Computed values

Within DFT-PBE, the (010) surface of NbMo intermetallic in Cmmm (4.6 Å film) is found to have a vacuum work function of 4.50 eV.
Experimentally, NbSi2 (P6222) has a work function of 4.19 eV (298 K). C40 NbSi2(0001) surface (4.4 Å film) was studied in vdW-DF-C09, where its vacuum work function equals 4.28 eV.
Within DFT-PBE, the (110) surface of Ba2CaOsO6 (barium calcium osmium oxide) in Fm-3m (11.9 Å film) is found to have a vacuum work function of 3.51 eV.
MnP-type MoAs(100) surface in Pnma (6.1 Å film) was studied in DFT (r2SCAN), where its vacuum work function equals 4.85 eV.
Within PW91, a film, in (10-10) orientation, of AuCuSn2 intermetallic (about 8 Å thick, with In for the outermost Sn) is found to have a vacuum work function of 3.98 eV.
The (001) surface of CoNiSi2 (cobalt nickel silicide) in P21 (13.3 Å film) was studied in DFT-PBE, where its vacuum work function equals 4.75 eV.
The (100) surface of ZrTiSi2 (zirconium titanium silicide) in Pmn21 (7.4 Å film) was studied in DFT-PBE, where its vacuum work function equals 3.80 eV.
The (11-20) surface of Ta2BP in R-3m (6.7 Å film) was studied in DFT-PBEsol, where its vacuum work function equals 4.56 eV.